Co/Co(1 ML)/Cu(100) with the overlayer pseudomorphic, single adatom; transition-state theory on RPBE with PBEsol's prefactor (remark: not checked against measurements; the added element's arrangement is assumed; the prefactor is assumed, and may be tenfold off); site-exchange rate per path with a top-layer atom, 25 °C: 17000 s⁻¹; site-exchange rate per path with a top-layer atom, 100 °C: 790000 s⁻¹; site-exchange rate per path with a top-layer atom, 250 °C: 6.2e+07 s⁻¹; site-exchange rate per path with a top-layer atom, 400 °C: 7e+08 s⁻¹
isolated Ru adatom on Mo(110) whose top layer contains Co at a fraction of 1/4; transition-state theory on RPBE with PBEsol's prefactor (remark: not checked against measurements; the added element's arrangement is assumed; the prefactor is assumed, and may be tenfold off); site-exchange rate per path with a top-layer atom, 25 °C: 1.8e-06 s⁻¹; site-exchange rate per path with a top-layer atom, 100 °C: 0.0080 s⁻¹; site-exchange rate per path with a top-layer atom, 250 °C: 110 s⁻¹; site-exchange rate per path with a top-layer atom, 400 °C: 22000 s⁻¹